* ZrCuGa(100) (Pnma), thickness t = 9.7 Å: r2SCAN mean nearest-neighbour distance 2.545 Å, film thickness t from the outermost nuclear positions 9.060 Å, minimum distance between any two atoms 2.406 Å
* MgLaRhGe2 (I-4m2), (100) surface, 6.2 Å film: r2SCAN mean nearest-neighbour distance 2.651 Å, film thickness t from the outermost nuclear positions 4.854 Å, minimum distance between any two atoms 2.460 Å
* K5LiSb2(11-20) (R-3m), thickness t = 11.9 Å: r2SCAN mean nearest-neighbour distance 3.184 Å, film thickness t from the outermost nuclear positions 9.885 Å, minimum distance between any two atoms 2.619 Å
* CdZn2Te3(100) (Cmc21), thickness t = 6.6 Å: HSE06 mean nearest-neighbour distance 2.630 Å, film thickness t from the outermost nuclear positions 4.931 Å, minimum distance between any two atoms 2.578 Å
* Ti3Ni3Ge2Si(10-10) (P-62m), thickness t = 10.7 Å: r2SCAN mean nearest-neighbour distance 2.432 Å, film thickness t from the outermost nuclear positions 9.398 Å, minimum distance between any two atoms 2.321 Å
* Fe5Co3Pd2(101) (P4/mmm), thickness t = 8.1 Å: PBEsol mean nearest-neighbour distance 2.418 Å, film thickness t from the outermost nuclear positions 7.905 Å, minimum distance between any two atoms 2.318 Å
* D024 TiPt3(0001) (P63/mmc), thickness t = 4.5 Å: r2SCAN mean nearest-neighbour distance 2.564 Å, film thickness t from the outermost nuclear positions 2.355 Å, minimum distance between any two atoms 2.564 Å
* Ag2Cu2TeO6, (010) surface slab, film thickness ~9 Å, plane indexed on the ordered lattice, Zn replacing the outermost Cu atoms: PBEsol mean nearest-neighbour distance 1.987 Å, z_max − z_min of the atomic positions 7.074 Å, distance from a substituted site to the nearest host atom in the film 1.942 Å
* molybdenum nitride trichloride (MoNCl3) (P-1), free-standing 2D crystal, 1 ML: r2SCAN+rVV10 mean nearest-neighbour distance 2.052 Å, z_max − z_min of the atomic positions 5.970 Å, lattice parameter a 8.141 Å, lattice constant b 9.115 Å
* titanium dichloride (TiCl2) (R3m), free-standing 2D crystal, 3L: r2SCAN+D3(BJ) mean nearest-neighbour distance 2.451 Å, z_max − z_min of the atomic positions 15.64 Å, mean interlayer distance 6.238 Å
* MgPtIn(100) (I4mm), thickness t = 12.1 Å: r2SCAN mean nearest-neighbour distance 2.729 Å, film thickness t from the outermost nuclear positions 10.76 Å, minimum distance between any two atoms 2.657 Å
* ZrNbGa(100) (P4/nmm), thickness t = 9.6 Å: r2SCAN mean nearest-neighbour distance 2.743 Å, film thickness t from the outermost nuclear positions 7.676 Å, minimum distance between any two atoms 2.692 Å